Calculated properties

Task: estimate the PBEsol ΔSCF on r2SCAN geometries result for the magnesium–sulfur complex (MgGa–SAs) in ZB AsGa (charge 0, atom: S with 3 Ga at 2.45 Å and 1 Mg at 2.49 Å, part of the defect) (remark: such values missed their lab check, which had only other elements; one k-point can split like atoms by about 0.3 eV).
Answer: core-level S 2p binding-energy shift (relative to S on As's site at charge +1) -0.36 eV

Q: What does r2SCAN ΔSCF give for a vacancy of S next to interstitial H in zinc-blende ZnS [F-43m] (charge +1, atom: S with 4 Zn at 2.25 to 2.37 Å, 3.8 Å from the defect) (remark: such values missed their lab check, which had only other elements)?
A: The core-level S 2p binding-energy shift (relative to the perfect crystal) is 0.57 eV, the initial-state part of the S 2p shift (relative to the perfect crystal) is 0.57 eV and the final-state (screening) part of the S 2p shift (relative to the perfect crystal) is 0.00 eV.